According to r²SCAN + harmonic transition-state theory, threefold-coordinated Si atom bonded to two Si and one O, close to the SiO₂/Si(001) interface (1.2 Å into the Si from interface 1, total charge 0, reaction: Si-H → H in one of that atom's back bonds) (remark: one path at one site in one model; only H's modes are counted; no tunnelling; the same calculation in HSE06 missed its lab check) has a H/D KIE for the forward step at 125 °C of 1.8 and a H/D KIE for the forward step at 400 °C of 1.6. At the r²SCAN + harmonic transition-state theory level, a C DB (C3≡C•, central C on a top-layer Si site) near the SiO₂/4H-SiC interface (polar faces, model 4) (0.9 Å into the 4H-SiC from interface 1, the Si face, (0001), of 4H-SiC against SiO2, total charge 0, reaction: C• + H2 → C-H + H) (remark: one path at one site in one model; only H's modes are counted; no tunnelling; the same calculation in HSE06 missed its lab check) shows a H/D KIE for the forward step at 125 °C of 4.0, a H/D KIE for the forward step at 400 °C of 2.7, a ratio of reverse rate constants for H and D, kr(H)/kr(D), at 125 °C of 3.2 and a ratio of reverse rate constants for H and D, kr(H)/kr(D), at 400 °C of 2.2. According to r²SCAN + harmonic transition-state theory, ordinary Si–Si bond in the vicinity of the Si(001)/Si₄O₅N₂ interface (1.0 Å into the Si from interface 1, total charge +1, reaction: among the atoms of Si-H-Si, a step that breaks Si-H and Si-H and forms Si-Si and O-H) (remark: one path at one site in one model; a more direct path may be much lower; only H's modes are counted; no tunnelling; not checked against measurements) has a H/D KIE for the forward step at 125 °C of 1.8 and a H/D KIE for the forward step at 400 °C of 1.6. At the r²SCAN + harmonic transition-state theory level, threefold-coordinated Si atom bonded to two Si and one O, close to the HfO₂/Si(001) interface (0.6 Å into the Si from interface 2, the lower (001) face of Si against HfO2, total charge 0, reaction: Si-H + H′2 → Si-H′ + HH′) (remark: one path at one site in one model; the reactants have a lower arrangement; only H's modes are counted; no tunnelling; the same calculation in HSE06 missed its lab check) shows a H/D KIE for the forward step at 125 °C of 2.6 and a H/D KIE for the forward step at 400 °C of 2.2.